First-principles data

Q: What does HSE06 on r2SCAN geometries give for a Zn atom (bonded to 4 O at 1.96 to 2.03 Å) in low-density a-InGaZnO4 (ρ = 5.53 g/cm³) (defect-free quenched configuration #5) (remark: such values missed their lab check; a learned potential made the glass)?
A: The C_Q (e²qQ/h) of ⁶⁷Zn is 14.7 MHz.

Task: estimate the r2SCAN+rVV10 result for isolated phosphorus adatom on an unsupported 2H-MoTe2 monolayer (remark: such values missed their lab check).
Answer: E(0/-1) - E_VBM 1.07 eV, E_CBM - E(0/-1) 0.10 eV and (0/-1) charge transition level relative to the vacuum level -4.00 eV

Task: estimate the PBE0-D3(BJ)//ωB97X-D3(BJ) result for gaseous Sb(SiMe3) (name: (trimethylsilyl)antimony) (remark: not checked against measurements).
Answer: vertical ionization potential 7.93 eV, adiabatic ionization energy (rearranged cation) 7.57 eV, EA_vert 1.31 eV, AEA 1.44 eV and vertical detachment energy of the anion 1.54 eV

Q: What does RPBE//rev-vdW-DF2 give for the reaction chd* → cyclo[CH2CHCHCHCHCH]* + H* on Ir(111) precovered with 11.6 F per nm² (1.03 nm² cell, chd: 1,3-cyclohexadiene) (remark: any barrier to entering the layer is left out)?
A: The apparent activation energy relative to the gas-phase reactant is -0.07 eV.

Q: What does transition-state theory on HSE06-D3(BJ)//r2SCAN+rVV10 give for the reaction [C2F3O2]* + Mo(CO)6 → [C2F3O2]Mo(CO)5* + CO at a full inhibitor layer of CF3COOH (bound by CF3COOH + NH2* → C2O2F3* + NH3; 3.4 per nm²) on amorphous Si3N4 with surface densities of 4.3 NH2 and 4.3 NH per nm² (at a gas pressure of 10 Pa, in a 1.16 nm² simulation cell) (remark: not checked against measurements; its edge-sharing tetrahedra may be unusually reactive; one patch of a glass that a learned potential made; the slab has a lower form; with estimated vibrations)?
A: The Arrhenius parameter Ea for the rate constant from the adsorbed state at 250 °C is 1.40 eV, the log10 of the rate constant from the adsorbed state in s⁻¹ at 250 °C is -0.8, the common logarithm of the rate coefficient for the reverse process (per second) at 250 °C is 10.2 and the base-10 logarithm of the reactive sticking coefficient, 250 °C is -13.7.

Q: What does optB88-vdW//rev-vdW-DF2 give for the elementary step BHCl* + * → BCl* + H* on Ru(0001) (remark: not checked against measurements)?
A: The ΔE of reaction with adsorbates at infinite separation is -0.26 eV.

Task: estimate the r2SCAN-D4//ωB97X-D3(BJ) result for the gas-phase electron-impact dissociative ionization e + CF2I → CF2⁺ + I + 2e (remark: not checked against measurements).
Answer: 0 K thermochemical threshold energy 12.20 eV

Q: What does RPBE + Boltzmann transport with electron-phonon scattering give for Ag2ScAl [Fm-3m] (remark: the same calculation in r2SCAN missed its lab check)?
A: The resistivity due to electron-phonon scattering at 295 K is 19.6 μΩ·cm and the λ_mfp at 295 K, from ρλ/ρe-ph is 7.28 nm.